Simulation summary

Compound & System & Functional & Remark & Result \\
\hline
N in place of Ge or Si at the interface of CoSi2(001) on Si0.5Ge0.5(001) & 1.62×10¹⁴ per cm² & r²SCAN & another sort of site lies lower; the contact is strongly strained; an idealized interface; this method failed its lab check & energy to transfer the dopant from the Si$_{0.5}$Ge$_{0.5}$ interior to the interface -2.74 eV; energy to transfer the dopant from the CoSi$_{2}$ interior to the interface -4.19 eV; energy change on moving the impurity from the interior of Si$_{0.5}$Ge$_{0.5}$ to the interior of CoSi$_{2}$ 1.45 eV \\
Al$_{x}$Ga$_{1-x}$N (x = 0.1875)–Al$_{x}$Ga$_{1-x}$N (x = 0.875) heterointerface, strained to AlN (0001) & - & HSE06 with spin–orbit coupling & - & CBO (second layer relative to the first layer) 0.945 eV; calculated E$_{g}$(first layer) 3.693 eV; calculated E$_{g}$(second layer) 5.327 eV \\
orthorhombic BaGeO$_{3}$(001) on cubic Si(110) & - & r²SCAN+rVV10 with HSE06 band edges & - & VBO (film relative to the substrate) -4.31 eV; CBO (film relative to the substrate) 0.08 eV \\
a-HfO$_{2}$ covered by crystalline Cu & - & r²SCAN with HSE06 band edges & a learned potential made the glass; doubtful & p-SBH 3.759 eV \\
Mo(110) on top of SrO(001) & - & r²SCAN+rVV10 with HSE06 band edges & - & n-SBH 1.29 eV \\
orthorhombic HfTe$_{5}$(010) on a cubic NiMnSb(111) substrate & - & r²SCAN+rVV10 & - & work of separation 1.54 J/m²; shortest interatomic distance across the interface 2.48 Å; V$_{CPD}$ 0.99 eV \\
trigonal ZrSe$_{2}$(0001) on tetragonal MgF$_{2}$(110) & - & r²SCAN+rVV10 with HSE06 band edges & - & VBO (film relative to the substrate) 5.53 eV; CBO (film relative to the substrate) -3.25 eV \\
WNi$_{4}$ deposited on GaSb(001) & - & r²SCAN & - & interfacial energy γ 0.66 J/m² \\